Task: estimate the r2SCAN result for WLaO3 (Pnma).
Answer: weak ferromagnetic magnetization μ_0M 21.7 mT

Task: estimate the r2SCAN result for RuNaO3 (Pnma).
Answer: weak ferromagnetic magnetization μ_0M 1.1 mT